Simulation summary

ordered W0.5Mo0.5Si2 in #12 was studied in BLYP, where its cell volume per atom equals 14 Å^3/atom.